Computed values

Compound; Symmetry; Case; Method; Remark; Result
tetragonal (P42/nmc) phase of HfO₂ doped with Y on 12.5% of cation sites, with 3.12% of the O sites vacant for charge compensation; -; epitaxially strained to the (001) plane of the polar phase at +2% biaxial strain, in its own lowest-energy orientation, single Hf₂₈Y₄O₆₂ SQS; r²SCAN+rVV10; "not checked against measurements; the tetragonal cell is distorted, and is tetragonal only on average"; mean high-frequency relative permittivity 4.51
amorphous InZnO_x (In/Zn = 2/1); -; In atom (bonded to 6 O at 2.08 to 2.51 Å), pristine, quenched model 6; r²SCAN with semicore states; "such values missed their lab check, which had only other elements; a learned potential made the glass"; C_Q (e²qQ/h) of ¹¹⁵In -339 MHz
HfZrO4; Pc; Ta on Hf's site next to a vacancy of O, polar orthorhombic phase, Hf and Zr in alternate (001) planes, charge -1, on the O site with 2 Hf at 2.12 to 2.24 Å and 2 Zr at 2.15 to 2.26 Å, atom: Ta with 6 O at 1.96 to 2.63 Å, part of the defect; PBEsol ΔSCF on r²SCAN geometries; "such values missed their lab check, which had only other elements; the frozen core may make Ta's shifts 10 to 20% too large"; Ta 4f core-level binding energy shift relative to substitutional Ta on the Hf site in charge state +1 -2.57 eV
reaction Al(CH3CH(CH2)CH3)2(acac)* → Al(CH3CH(CH2)CH3)2* + acac* on Al/Cu-terminated θ-CuAl2(101); -; acac: acetylacetonate; rev-vdW-DF2; this method missed its lab check; "activation energy (E_a) relative to the adsorbed reactant state 0.09 eV; TS energy vs. gas-phase reactant -1.12 eV"
gas-phase oxidative addition NbCp(CO)3 + H2O → NbHCp(OH)(CO)3; -; -; transition-state theory with Eckart tunneling on r²SCAN-D4//ωB97X-D3(BJ); "the same calculation in ωB97M-V missed its lab check on rates; may be far slower at low pressure"; "log10 rate constant (cm3 molecule-1 s-1, 100 °C, high-P limit) -15.3; log10 rate constant (cm3 molecule-1 s-1, 200 °C, high-P limit) -15.0; log10 rate constant (cm3 molecule-1 s-1, 300 °C, high-P limit) -14.7; log10 rate constant (cm3 molecule-1 s-1, 400 °C, high-P limit) -14.4"
5-layer stack of BN in Ab Bc Ca Ac Ca stacking; -; stacking written from the bottom layer up, anion sites capitalized; rev-vdW-DF2; "not checked against measurements; this method probably binds layers somewhat too strongly"; interlayer adhesion energy per interface 21.23 meV/Å²
Au-for-Ti substitution in amorphous Ru₅₀Ti₅₀; -; avg. over sites; r²SCAN; a learned potential made the glass; "QTAIM charge of Au -1.02 e; V_B(Au) 20.0 Å^3; Au magmom 0 μ_B; nearest-neighbour distance from Au 2.53 angstrom"
a single Ga adatom on TiN(111), with a full layer of O in the places of the next N; -; -; r²SCAN+rVV10; an idealized termination; "distance to the closest O atom at the energetically most favorable site 2.28 angstrom; Δz from the clean surface's topmost atom, at the most stable binding site 1.71 angstrom; atoms-in-molecules (AIM) charge at the lowest-energy site 0.82 e; absolute Hirshfeld spin moment of the adatom at its most stable site 0.00 μ_B"